Calculated properties

Compound; Symmetry; Theory; Average volume per atom [Å3/atom]
tetragonal CdPd12Zr3; P4/mmm; r²SCAN; 16.0